formula  symmetry  theory  result
tetragonal TaPt₆Ga  P4/mmm  r2SCAN  bulk modulus B 253 GPa
tetragonal FrSrAs  P4/nmm  r²SCAN+rVV10  mean Bader basin volume V_Bader of Fr 48.6 Å³; mean Bader basin volume V_Bader of Sr 22.1 Å³; mean Bader basin volume V_Bader of As 53.0 Å³
orthorhombic CaC₂  Immm  HSE06  computed band gap 3.78 eV
tetragonal WRh₈  I4/mmm  r2SCAN  intraband plasma frequency 5.21 eV; Fermi-surface rms average of v_F 3.74 ×10⁵ m/s; resistivity–mean free path product (ρλ) 7.70 ×10⁻¹⁶ Ω m²; minimum plasma energy ħω_p 4.99 eV; maximum Drude plasma frequency 5.63 eV; ρ_0λ along the best axis 6.43 ×10⁻¹⁶ Ω m²
tetragonal Zr₂Rh₅AlB₂  P4/mbm  r2SCAN  spectral position of the reflectivity minimum 460 nm; reflectance R(λ_dip) 43 %
cubic Zr₃AuN  Pm-3m  r2SCAN  mean net atomic charge of Zr from Bader analysis 1.51 e; mean net atomic charge of Au from Bader analysis -2.43 e; mean net atomic charge of N from Bader analysis -2.09 e
Sc4Pd3Ga  R-3m  r2SCAN  formation energy -0.85 eV/atom
orthorhombic Zn₃Al₂  Fddd  r2SCAN  electronic density of states at the Fermi level N(E_F) 0.25 per eV per atom